Simulation summary

Crystal & Space group & Case & Functional & Lattice parameter along the a axis [Å] & c-axis lattice parameter [Å] & Crystallographic density D$_{x}$ [g/cc] & ⟨d$_{NN}$⟩ [Å] & Smallest first-neighbour distance of indium [Å] & Distance from indium to the furthest atom in its first coordination sphere [Å] \\
\hline
InGa$_{2}$AlSe$_{4}$ & P3m1, No. 156 & +1% biaxial strain in the (0001) plane & PBE+D3(BJ) & 3.858 & 32.28 & 4.766 & 2.522 & 2.620 & 2.658 \\